DFT results

Within r2SCAN, TaVP2O10 (P4mm) is found to have an electron effective mass m* of 1.85 m_e. Within PBEsol, tetragonal ordered Na$_{0.25}$Li$_{0.75}$BeSb (I4mm) is found to have an electron effective mass m* of 0.57 m_e. CuCdHgAlSe4 (I-4) was studied in r2SCAN, where its electron effective mass m* equals 0.07 m_e. Within MS0, orthorhombic PtSnS (Pca2$_1$) is found to have an electron effective mass m* of 0.22 m_e. A sheet of KSnFI2 (P21/m) (1 layer) was studied in LDA, where its electron effective mass m* equals 0.40 m_e. monoclinic ordered MgGeP$_{0.5}$Sb$_{0.5}$As (C2) was studied in GLLB-SC, where its electron effective mass m* equals 0.14 m_e. orthorhombic PbInGaO$_4$ (Imma) was studied in PBEsol, where its electron effective mass m* equals 0.76 m_e. Within PBEsol, triclinic Mg$_5$ZnGe$_3$O$_{12}$ (P1) is found to have an electron effective mass m* of 0.38 m_e.